formula	space group	case	theory	remark	result	experiment
ZrO₂	P4₂/nmc	Coᵢ	G0W0@r²SCAN + r²SCAN relaxation energies	a lower state may be missing; less sure for a partly filled d or f shell; the host's gap may be too narrow; not converged with the cell's size; not checked against measurements	(5+/3+) defect level above the top of the valence band 1.59 eV; (0/-) defect level above the top of the valence band 5.12 eV	-
Se-site F in free-standing 1T-ZrSe₂ single layer	-	-	dielectric-dependent range-separated hybrid r²SCAN	a shallow level, mostly set by the cell's size; depends on the cell's size; such values missed their lab check	(+/0) defect level above the top of the valence band 1.33 eV; (+/0) defect level below the bottom of the conduction band 0.50 eV; CTL (+1/0) w.r.t. vacuum -5.17 eV	-
O_i in amorphous InGaZnO₄ with a low mass density of 4.75 g/cm³	-	at a site where it rests at charge 0 as a peroxide ion, with O bonded to Ga at 1.90 Å, In at 2.28 Å, and O bonded to Zn at 2.15 Å, In at 2.25 Å, In at 2.26 Å	r2SCAN meta-GGA	a learned potential made the glass; not checked against measurements, and a related check on crystals missed; one site in one model; includes a lasting rearrangement of the glass	(0/2-) defect level above the top of the valence band 0.54 eV	-
2H-WS2	P63/mmc	interstitial Ti	r²SCAN+rVV10 with HSE06 band edges	a lower state may be missing; less sure for a partly filled d or f shell	(2+/+) defect level above the top of the valence band 0.89 eV; (2+/+) defect level below the bottom of the conduction band 0.69 eV; (+/0) defect level above the top of the valence band 1.56 eV; (+/0) defect level below the bottom of the conduction band 0.02 eV	-
ordered PbZr₀.₅Ti₀.₅O₃	R3m	Asᵢ	r²SCAN with HSE06 band edges	a lower state may be missing; an unsure finite-size correction; the host's gap is unsure	(5+/3+) defect level above the top of the valence band 1.71 eV; (5+/3+) defect level below the bottom of the conduction band 2.17 eV	-
N_Se in free-standing puckered monolayer SnSe	-	-	HSE06 hybrid DFT	such values missed their lab check	(+/-) defect level above the top of the valence band 0.37 eV; (+/-) defect level below the bottom of the conduction band 1.23 eV; CTL (+1/-1) w.r.t. vacuum -4.40 eV	-
cubic diamond (C)	-	Er on C's site	HSE06 hybrid DFT	not converged with the cell's size; a charge may not be stable; the host's gap may be too narrow; not checked against measurements; 4f levels left out	(2+/+) defect level above the top of the valence band 0.17 eV; (2+/+) defect level below the bottom of the conduction band 5.13 eV	-
ZnO	-	As_{O}, in its lowest form at each charge	HSE06 hybrid DFT	not checked against measurements	(+/0) defect level above the top of the valence band 1.37 eV; ∂(ε(+1/0) − E_VBM)/∂P -8 meV/GPa; pressure coefficient of the energy separation from the (+1/0) level up to the CBM 24 meV/GPa	-
ferroelectric LiNbO₃	R3c	Pᵢ	r²SCAN with HSE06 band edges	a lower state may be missing; an unsure finite-size correction; the host's gap is unsure	(5+/3+) defect level above the top of the valence band 2.89 eV; (5+/3+) defect level below the bottom of the conduction band 2.14 eV	-
Sn-site Si in free-standing 1T-SnSe₂ single layer	-	-	HSE06 hybrid DFT	one charge is never the lowest in HSE06 (negative U); such values missed their lab check	(2+/+) defect level above the top of the valence band 0.50 eV; (2+/+) defect level below the bottom of the conduction band 1.02 eV; CTL (+2/+1) w.r.t. vacuum -6.07 eV	-
monoclinic As₂Se₃	-	Moᵢ	HSE06 hybrid DFT	a lower state may be missing; less sure for a partly filled d or f shell; this method missed its lab check	(3+/2+) defect level above the top of the valence band 0.66 eV; (3+/2+) defect level below the bottom of the conduction band 1.40 eV; (2+/0) defect level above the top of the valence band 0.86 eV; (2+/0) defect level below the bottom of the conduction band 1.20 eV	-
Co_Mo–V_S complex in free-standing monolayer 2H-MoS₂	-	-	r²SCAN+rVV10 + spin-orbit coupling	such values missed their lab check	(+/0) defect level above the top of the valence band 0.22 eV; (+/0) defect level below the bottom of the conduction band 1.51 eV; CTL (+1/0) w.r.t. vacuum -5.90 eV; (0/-) defect level above the top of the valence band 1.23 eV; (0/-) defect level below the bottom of the conduction band 0.50 eV; CTL (0/-1) w.r.t. vacuum -4.89 eV	-
rhombohedral BaTiO₃	-	Ge_{Ba}	G0W0@r²SCAN + r²SCAN relaxation energies	the host's gap is unsure; not converged with the cell's size; not checked against measurements	(2+/0) defect level above the top of the valence band 1.73 eV	-
substitutional N at the O site in a-InGaZnO with In:Ga:Zn = 1:3:2	-	at an O site originally bonded to Ga at 1.87 Å, Ga at 1.87 Å, Ga at 1.88 Å	r2SCAN meta-GGA	a learned potential made the glass; not checked against measurements, and a related check on crystals missed; one site in one model	(+/-) defect level above the top of the valence band 0.55 eV	-
Mo-site Ir in free-standing 2H-MoTe₂ single layer	-	-	dielectric-dependent range-separated hybrid r²SCAN	a charge is only barely stable; such values missed their lab check	(2+/+) defect level above the top of the valence band 0.06 eV; (2+/+) defect level below the bottom of the conduction band 1.85 eV; CTL (+2/+1) w.r.t. vacuum -5.34 eV	-
4H-SiC	-	Ru_{Si}, on the 2b site with 4 C neighbours at a mean 1.89 Å	r²SCAN with HSE06 band edges	less sure for a partly filled d or f shell; a charge may not be stable; the host's gap may be too narrow	(2+/+) defect level above the top of the valence band 0.29 eV; (2+/+) defect level below the bottom of the conduction band 2.85 eV	-
monoclinic Ga₂O₃	-	Be_{Ga}, on the 4i site with 4 O neighbours at a mean 1.85 Å	HSE06 hybrid DFT	the carriers may be the host's own; a charge may not be stable; the host's gap may be too narrow; not checked against measurements	(+/0) defect level above the top of the valence band 0.97 eV; (+/0) defect level below the bottom of the conduction band 3.26 eV	-
complex of Mn_W and a nearby H adatom in unsupported monolayer 2H-WSe₂	-	-	dielectric-dependent range-separated hybrid r²SCAN	the same atoms are lower as another defect; such values missed their lab check	(-/2-) defect level above the top of the valence band 2.74 eV; (-/2-) defect level below the bottom of the conduction band -0.16 eV; CTL (-1/-2) w.r.t. vacuum -3.03 eV	-
GaN	-	Tiᵢ, net spin 0 μB at charge +4 and 1 μB at charge +3	HISS	an unsure charge correction; this method missed its lab check	(4+/3+) defect level above the top of the valence band 0.74 eV; (4+/3+) defect level below the bottom of the conduction band 3.32 eV	-
ordered Hf₀.₅Zr₀.₅O₂	P1̄	S_{O}, an ordered alloy, on the 2i site with 1 Hf + 2 Zr + 1 O neighbours at a mean 2.20 Å	DD-RSH-CAM	-	(4+/2+) defect level above the top of the valence band 2.28 eV; (4+/2+) defect level below the bottom of the conduction band 4.24 eV; (2+/0) defect level above the top of the valence band 2.82 eV; (2+/0) defect level below the bottom of the conduction band 3.70 eV	-
zinc-blende AlAs	F-43m	Nb on Al's site	HSE06 hybrid DFT	less sure for a partly filled d or f shell; a charge may not be stable	(2+/+) defect level above the top of the valence band 0.13 eV; (2+/+) defect level below the bottom of the conduction band 1.96 eV	-
t-HfO₂	-	La_{Hf}	HSE06 hybrid DFT	less sure for a partly filled d or f shell; the host's gap may be too narrow; not checked against measurements	(-/2-) defect level above the top of the valence band 5.85 eV; (-/2-) defect level below the bottom of the conduction band 0.47 eV	-
α-Si3N4	P31c	Al on Si's site, on the 6c site with 4 N neighbours at a mean 1.73 Å	HSE06 hybrid DFT	the host's gap may be too narrow; not checked against measurements	(0/-) defect level above the top of the valence band 0.73 eV; (0/-) defect level below the bottom of the conduction band 5.40 eV	-
oxygen interstitial (O_i) in a-In-Ga-Zn-O with In:Ga:Zn = 1:1:4	-	at a site where it rests at charge 0 as a peroxide ion, with O bonded to Zn at 2.00 Å, In at 2.23 Å, and O bonded to Zn at 1.97 Å, Zn at 1.98 Å	HSE06 hybrid DFT	a learned potential made the glass; not checked against measurements, and a related check on crystals missed; one site in one model; includes a lasting rearrangement of the glass	(0/2-) defect level above the top of the valence band 1.39 eV	-
rhombohedral Sb₂Te₃	R3̄m	Taᵢ	r²SCAN+rVV10 with HSE06 band edges	an unsure finite-size correction; a lower state may be missing; spin-orbit coupling matters here, and is left out; less sure for a partly filled d or f shell; a charge may not be stable; this method missed its lab check	(3+/2+) defect level above the top of the valence band 0.19 eV; (3+/2+) defect level below the bottom of the conduction band 0.24 eV; (2+/+) defect level above the top of the valence band 0.28 eV; (2+/+) defect level below the bottom of the conduction band 0.15 eV; (+/0) defect level above the top of the valence band 0.29 eV; (+/0) defect level below the bottom of the conduction band 0.15 eV	-
Cl on S's site in free-standing monolayer GeS (puckered)	-	-	rev-vdW-DF2	the same atoms are lower as another defect; such values missed their lab check	(+/0) defect level above the top of the valence band 1.10 eV; (+/0) defect level below the bottom of the conduction band 0.56 eV; CTL (+1/0) w.r.t. vacuum -4.06 eV; (0/-) defect level above the top of the valence band 1.11 eV; (0/-) defect level below the bottom of the conduction band 0.54 eV; CTL (0/-1) w.r.t. vacuum -4.04 eV	-
YAG (Y₃Al₅O₁₂)	-	Ge_{Al}, on the 24d site with 4 O neighbours at a mean 1.77 Å	DD-RSH-CAM	the host's gap may be too wide; this method missed its lab check	(+/-) defect level above the top of the valence band 6.76 eV; (+/-) defect level below the bottom of the conduction band 1.33 eV	-
AlN	-	Zn_{Al}, in its lowest form at each charge	HSE06 hybrid DFT	not checked against measurements	(+/0) defect level above the top of the valence band 0.13 eV; ∂(ε(+1/0) − E_VBM)/∂P -3 meV/GPa; pressure coefficient of the energy separation from the (+1/0) level up to the CBM 47 meV/GPa	-
Si	-	Pt_{Si}, net spin 0 μB at charge +2 and 1 μB at charge +1	DD-r²SCAN	-	(2+/+) defect level above the top of the valence band 0.04 eV; (2+/+) defect level below the bottom of the conduction band 1.11 eV	Si (Fd-3m): defect level above the valence band 70 meV (for Pt, double donor, ++/+, approximate), defect level above the valence band 0.09 eV (single crystal, for Pt, double donor, +/++, substitutional, DLTS)
cubic SrTiO3	Pm-3m	Ni on Sr's site	r²SCAN with HSE06 band edges	less sure for a partly filled d or f shell; the host's gap is unsure; this method missed its lab check	(2+/+) defect level above the top of the valence band 0.65 eV; (2+/+) defect level below the bottom of the conduction band 2.68 eV; (+/0) defect level above the top of the valence band 1.60 eV; (+/0) defect level below the bottom of the conduction band 1.73 eV; (0/-) defect level above the top of the valence band 2.82 eV; (0/-) defect level below the bottom of the conduction band 0.51 eV	-
GaAs	-	(B_{Ga} + V_{As}) complex, in its lowest form at each charge	DD-r²SCAN	-	(3+/+) defect level above the top of the valence band 0.07 eV; ∂(ε(+3/+1) − E_VBM)/∂P -96 meV/GPa; pressure coefficient of the energy separation from the (+3/+1) level up to the CBM 210 meV/GPa	-
Ge	-	(C_{Ge} + Fᵢ) complex, in its lowest form at each charge	HSE06 hybrid DFT	-	(+/-) defect level above the top of the valence band 0.27 eV; ∂(ε(+1/-1) − E_VBM)/∂P -31 meV/GPa; pressure coefficient of the energy separation from the (+1/-1) level up to the CBM 83 meV/GPa	-